formula & space group & system & expt. & method & remark & result \\
\hline
Co3O4 & Fd-3m & neutral Li interstitial, 28-atom cell & - & DFT-HSE06 & - & computed widest gap near the Fermi level 0.823 eV; computed gap between filled and empty levels 0.823 eV; net spin moment of the cell 1 μB; largest spin moment on one atom 2.514 μB \\
anticotunnite lithium oxide & - & Pd replacing Li (Pd$_{\mathrm{Li}}$) (3-fold site), 6.25% Pd substitution & undoped Li2O (Fm-3m): band gap = 8.0 eV (single crystal) & DD-r²SCANH & doubtful & computed widest gap near the Fermi level 5.061 eV \\
LaAuSTe & #57 & As replacing S (As$_{\mathrm{S}}$), site fraction 1/8 & - & DFT-PBEsol & - & computed widest gap near the Fermi level 0.410 eV; computed gap between filled and empty levels 0.000 eV \\
gallium aluminum phosphide Ga$_5$AlP$_6$ & #115 & neutral Al antisite on the Ga site (Al$_{\mathrm{Ga}}$) (site 2 of 3), 48-atom supercell & - & DFT-HSE06 & - & computed widest gap near the Fermi level 2.269 eV; computed gap between filled and empty levels 2.269 eV \\
InAl5N6 & P3m1 & - & - & HSE06+D3(BJ) & - & computed widest gap near the Fermi level 2.629 eV; computed gap between filled and empty levels 2.629 eV \\
orthorhombic zinc silicon nitride & #33 & Fe replacing Si (Fe$_{\mathrm{Si}}$), site fraction 1/8 & - & DFT-HSE06 & - & computed widest gap near the Fermi level 1.954 eV; computed gap between filled and empty levels 1.001 eV; net spin moment of the cell 4 μB; largest spin moment on one atom 3.386 μB \\
Li$_2$AlBS$_4$ & #82 & Be replacing B (Be$_{\mathrm{B}}$), site fraction 1/8 & - & HSEsol & doubtful: the moment doesn't fit the electron count, so bands are partly filled on this k-mesh & computed widest gap near the Fermi level 3.651 eV; computed gap between filled and empty levels 0.000 eV; net spin moment of the cell 0.750 μB; largest spin moment on one atom 0.069 μB \\
RbLi2SbSe4 & I-42m, no. 121 & neutral Sb-site vacancy (V_Sb), 64-atom supercell & - & DFT-HSE06 & - & computed widest gap near the Fermi level 1.915 eV; computed gap between filled and empty levels 0.000 eV \\
Pb$_7$S$_2$Te$_5$ & #2 & Sb replacing Pb (Sb$_{\mathrm{Pb}}$) (next to 6 Te), site fraction 1/14 & - & DFT-HSE06 & - & computed widest gap near the Fermi level 0.863 eV; computed gap between filled and empty levels 0.000 eV \\
barium tantalum oxide BaTa$_6$O$_{16}$ & #38 & Ru replacing Ta (Ru$_{\mathrm{Ta}}$) (site 4 of 4), 8.33% Ru substitution & - & DFT-HSE06 & - & computed widest gap near the Fermi level 2.215 eV; computed gap between filled and empty levels 2.215 eV; net spin moment of the cell 3 μB; largest spin moment on one atom 1.703 μB \\
scandium indium gallium nitride Sc$_2$In$_3$Ga$_3$N$_8$ & #8 & - & - & HISS & - & computed widest gap near the Fermi level 2.906 eV; computed gap between filled and empty levels 2.906 eV \\
zirconium tin sulfide Zr$_2$SnS$_6$ & #164 & Te replacing S (Te$_{\mathrm{S}}$) (site 3 of 3), site fraction 1/24 & - & DD-RSH-CAM & - & computed widest gap near the Fermi level 1.335 eV; computed gap between filled and empty levels 1.335 eV \\
cesium silver iodide Cs$_4$AgI$_3$ & #65 & Te replacing I (Te$_{\mathrm{I}}$) (site 2 of 2), site fraction 1/12 & - & r²SCAN+D4 & - & computed widest gap near the Fermi level 2.332 eV; computed gap between filled and empty levels 0.016 eV \\
potassium scandium thallium chloride K$_2$ScTlCl$_6$ & #146 & Ba replacing K (Ba$_{\mathrm{K}}$) (site 1 of 2), site fraction 1/8 & - & DFT-HSE06 & - & computed widest gap near the Fermi level 4.415 eV; computed gap between filled and empty levels 0.000 eV; net spin moment of the cell 1 μB; largest spin moment on one atom 0.231 μB \\
Al$_2$Ti$_2$GeO$_9$ & #12 & H replacing O (H$_{\mathrm{O}}$) (site 3 of 7), site fraction 1/18 & - & DFT (LDA) & doubtful & computed widest gap near the Fermi level 1.699 eV; computed gap between filled and empty levels 0.000 eV \\
BeTe & F-43m & As substituting for Be, 1 in 27 & undoped BeTe (F-43m): band gap = 2.8 eV (indirect) & BLYP & - & computed widest gap near the Fermi level 1.138 eV; computed gap between filled and empty levels 0.000 eV \\
Ag4CdGe2S7 & Cc & Te substituting for S (site 6 of 7), 1 in 14 & - & r²SCAN+rVV10 & - & computed widest gap near the Fermi level 1.127 eV; computed gap between filled and empty levels 1.127 eV \\
pyrochlore gadolinium titanate & - & Hf replacing Gd (Hf$_{\mathrm{Gd}}$), site fraction 1/8 & undoped Gd2Ti2O7 (cubic pyrochlore, Fd-3m): band gap = 3.5 eV & DFT-HSE06 & - & computed widest gap near the Fermi level 3.930 eV; computed gap between filled and empty levels 0.465 eV; net spin moment of the cell 48 μB; largest spin moment on one atom 6.923 μB \\
Nb2AgF12 & - & O substituting for F (site 3 of 6) in a sheet, 1 in 24 & - & DFT (LDA) & - & computed widest gap near the Fermi level 2.911 eV; computed gap between filled and empty levels 0.000 eV \\
Cd2SnSiAs4 & I-4 & Pb substituting for Sn, 1 in 4 & - & TASK & - & computed widest gap near the Fermi level 0.803 eV; computed gap between filled and empty levels 0.803 eV \\
geikielite (MgTiO3) & R-3 & - & band gap = 3.7 eV (298 K) & DFT-HSE06 & - & computed widest gap near the Fermi level 5.370 eV; computed gap between filled and empty levels 5.370 eV \\
Al$_6$As$_5$Sb & #25 & - & - & PBEsol+D3(BJ) & - & computed widest gap near the Fermi level 0.810 eV; computed gap between filled and empty levels 0.810 eV \\
Rb2CuTaSe4 & P-1 & - & - & DSH & - & computed widest gap near the Fermi level 3.767 eV; computed gap between filled and empty levels 3.767 eV \\
beta-Al2TiO5 & Cmcm & - & - & GW (G0W0@r²SCAN) & - & computed widest gap near the Fermi level 5.661 eV; computed gap between filled and empty levels 5.661 eV \\